Simulation summary

Compound & System & Method & Remark & Result \\
\hline
a-In–Ga–Zn–O with cation ratio In:Ga:Zn = 2:3:1 & In atom (bonded to 5 O at 2.08 to 2.16 Å), no defects, quench #8 & r²SCAN & such values missed their lab check, which had only other elements; a learned potential made the glass & ¹¹⁵In NMR quadrupolar coupling parameter C_Q 293 MHz; quadrupolar asymmetry 0.51 \\
Nb in place of one Cu atom 1.0 Å below the Al-terminated θ-CuAl2(001) surface & - & BEEF-vdW on rescaled rev-vdW-DF2 geometries & the same calculation in rev-vdW-DF2 missed its lab check on pure metals; reference state: a whole plane shifted sideways, so it may depend on the slab's size & E_segr from a like site at 3.5 Å depth to this site (negative if exothermic) -0.60 eV \\